First-principles data

r2SCAN+SOC run on ordered Hf0.25Ti1.75N(010) slab (space group Imm2), 6.9 Å slab (remark: doubtful: it includes the strain energy of another functional's geometry) finished: surface energy = 2.47 J/m2